formula  space group  case  functional  remark  result
a-InGaZnO (In:Ga:Zn = 1:3:6)  -  Zn atom (neighbours O at 1.86, 1.89 and 1.93 Å; nearest metal Ga at 2.98 Å; 3.65 Å from the defect) at interstitial H (charge +1; as a hydroxyl; nearest metals Zn at 2.2 Å, Zn at 2.4 Å, Ga at 2.4 Å, In at 2.7 Å and Zn at 2.8 Å)  HSE06 ΔSCF on r²SCAN geometries  not checked against measurements; a learned potential made the glass; without the cell's charged background, about 0.2 eV higher per unit of positive charge  core-level Zn 2p binding-energy shift (relative to its element's mean in the defect-free film) 0.66 eV
zinc-blende GaAs  F-43m  Ga on As's site next to Zn on Ga's site, charge -1, atom: Zn with 3 As at 2.39 Å and 1 Ga at 3.07 Å, part of the defect  HSE06 ΔSCF on r²SCAN geometries  such values missed their lab check, which had only other elements; one k-point can split like atoms by about 0.3 eV  core-level Zn 2p binding-energy shift (relative to Zn on Ga's site at charge -1) 0.65 eV
amorphous In-Zn oxide (In:Zn = 1:1)  -  Zn atom (neighbours O at 1.95, 1.96, 1.97 and 2.05 Å; nearest metal Zn at 3.03 Å), defect-free, quenched sample 7  r²SCAN ΔSCF  not checked against measurements; a learned potential made the glass  core-level Zn 2p binding-energy shift (relative to its element's mean in the defect-free film) -0.02 eV
a-InGaZnO (In:Ga:Zn = 1:2:1)  -  Zn atom (with a share of the trapped electrons; neighbours O at 1.95, 1.97 and 2.00 Å; nearest metal In at 2.64 Å; 5.17 Å from the defect) at interstitial H (charge -1; as a hydroxyl; nearest metals In at 2.6 Å, In at 2.6 Å, Ga at 2.7 Å, Ga at 2.8 Å and Ga at 3.0 Å)  HSE06 ΔSCF on r²SCAN geometries  not checked against measurements; a learned potential made the glass; metals trap two of the electrons, and in HSE06 such forms are almost never as stable as charge +1; includes a lasting rearrangement of the glass; without the cell's charged background, about 0.2 eV higher per unit of positive charge  core-level Zn 2p binding-energy shift (relative to its element's mean in the defect-free film) 0.07 eV